DFT results

At the LDA level, GeSiO4 (C2) ((001) biaxial strain, ε = +2.4%) (remark: doubtful) shows a hole mass (harmonic mean over directions) of 3.255 m_e.
At the r²SCAN level, Sn2SiGeO8 (Pmmm) (+1% uniaxial strain along [100], other dimensions held) shows a hole mass (harmonic mean over directions) of 1.743 m_e, an energy relative to the unstrained cell of 1.357 meV/atom and a uniaxial stress, positive in tension of 4.751 GPa.
According to PBE+SOC, GaAlP2 (R3m) (uniaxially strained by +3% along [1-100]) has a hole mass (harmonic mean over directions) of 0.266 m_e.
At the GGA-PBE level, BaZr2O5 (C2/m) shows a hole mass (harmonic mean over directions) of 3.856 m_e.
At the PBE+D2 level, Mg2CdZnS4 (P4mm) shows a hole mass (harmonic mean over directions) of 0.435 m_e.
At the rev-vdW-DF2 level, Hf3SnS8 (P-3m1) shows a hole mass (harmonic mean over directions) of 0.782 m_e.
According to r²SCAN, Na2SnCl6 (Fm-3m) (remark: doubtful) has a hole mass (harmonic mean over directions) of 1.358 m_e.
According to r²SCAN, Na3LiNb4O12 (C2) ((001) biaxial strain, ε = +0.75%) (remark: doubtful) has a hole mass (harmonic mean over directions) of 3.068 m_e.